Calculated properties

Calculations on Gd-doped antipolar orthorhombic Pbca HfO$_2$ with 12.5% Gd on the cation sites and 3.12% charge-compensating O vacancies on the O sites (coherent with the (001) plane of the polar phase at +2% biaxial strain, in its own most stable orientation, one SQS supercell (Hf$_{28}$Gd$_4$O$_{62}$)) with HSE06 on r²SCAN+rVV10 geometries (remark: not checked against measurements) yield an energy difference from the polar Pca2_1 film, E − E$_{film}$(Pca2_1) of -8.2 meV per formula unit.

Calculations on Mg-doped antipolar orthorhombic Pbca Hf$_{0.5}$Zr$_{0.5}$O$_2$ with 6.25% Mg on the cation sites and 3.12% charge-compensating O vacancies on the O sites (coherent with the (001) plane of the polar phase at -2% biaxial strain, in its own most stable orientation, one SQS supercell (Hf$_{15}$Zr$_{15}$Mg$_2$O$_{62}$)) with LDA (remark: not checked against measurements) yield an energy difference from the polar Pca2_1 film, E − E$_{film}$(Pca2_1) of -44.6 meV per formula unit.